First-principles data

Formula & Symmetry & System & Theory & Remark & Formation energy from the elements [eV per atom] \\
\hline
NaTlTe2 & I-4m2 & - & PET-MAD-S 1.6 (machine-learned potential) & - & -0.39 \\
Sr$_{2}$HfTiO$_{6}$ & Amm2 & - & GGA-PBE & doubtful: it includes the strain energy of another functional's geometry & -3.19 \\
Al$_{2}$In$_{2}$BiAs$_{2}$Sb & Pmm2 & - & GGA-PBE & - & -0.16 \\
Pb$_{2}$CuHgO$_{4}$ & P4/mmm & - & r²SCAN & doubtful: it includes the strain energy of another functional's geometry & -0.82 \\
ScSbSe$_{3}$ & - & sheet & GGA-PBEsol & - & -0.94 \\
Pb$_{3}$P$_{2}$As$_{4}$I$_{4}$ & P3m1 & - & SCAN & doubtful: it includes the strain energy of another functional's geometry & 0.17 \\
La$_{2}$NiSiO$_{6}$ & P$\bar{1}$ & - & GGA-PBE & - & -2.67 \\
W$_{4}$C$_{3}$ & R$\bar{3}$m & - & GGA-PBEsol & - & 0.12 \\
Mg3SeTe2 & I-4m2 & - & GGA-PBEsol & - & -0.94 \\
Y$_{3}$ReO$_{8}$ & Cmcm & - & MACE-MPA-0 (machine-learned potential) & - & -2.98 \\
InGa$_{3}$Al$_{3}$As$_{7}$ & Cm & - & PET-OMAD-S (machine-learned potential) & - & -0.34 \\
lead zirconate & Pnma & - & GGA-PBEsol & - & -2.57 \\
CdGeSe$_{2}$ & I4/mcm & - & LDA & doubtful: it includes the strain energy of another functional's geometry & -0.03 \\
TiGeO$_{4}$ & Cmmm & - & GGA-PBEsol & - & -2.37 \\
Ga3Al2As3Sb2 & R3m & - & GGA-PBE & doubtful: it includes the strain energy of another functional's geometry & -0.28 \\
CdMnHf$_{2}$O$_{6}$ & Pmc2$_{1}$ & - & PBE+U & - & -3.06 \\